DFT results

compound & system & theory & remark & result \\
\hline
GaAs(110), with one OH on each top Ga and one H on each top As & etch step *Ga + *OH + HF(g) + H2O(g) → *Ga-F + H2O(g) + H2O(g) (HF turning OH into H2O, with H2O as the proton's relay), 1.35 nm² cell & r2SCAN+rVV10 & the surface is metastable, as it has a lower form & Ga-F distance of the newly formed bond in the product 1.77 angstrom \\
amorphous SiO$_{2}$ surface with an OH density of 4.1 nm⁻² & MoCl5 adsorbed on a full inhibitor layer of 1,3-dimethylimidazol-2-ylidene (bound by IMe + H* → C5H9N2*; 0.7 per nm²), supercell area of 1.45 nm² & rev-vdW-DF2//r2SCAN+rVV10 & not checked against measurements; includes a rearrangement of the surface; one patch of a glass that a learned potential made; the slab has a lower form & ΔE$_{ads}$ for the molecularly adsorbed state (negative = stable) -1.89 eV \\